Calculated properties

interstitial H near the Al2O3/GaAs(001) interface, the GaAs being As-terminated, 2.4 Å into the GaAs from interface 2, the lower As-terminated (001) face of GaAs against Al2O3, bonded to 1 As at charge +1, bonded to 1 Ga at charge -1 by HISS (remark: one site in one model; shallow levels aren't counted; its depth differs with its charge) -> thermodynamically stable charge state for EF at the GaAs valence band maximum 1 e, charge state with the lowest formation energy for EF at the CBM of GaAs -1 e